First-principles data

DFT (r2SCAN) run on NbSe (space group Pm-3m) finished: density = 6.702 g/cm3, mean nearest-neighbor separation = 2.518 angstrom, a-axis length = 5.036 angstrom, mean Se-site bond distance (CN = 4) = 2.518 angstrom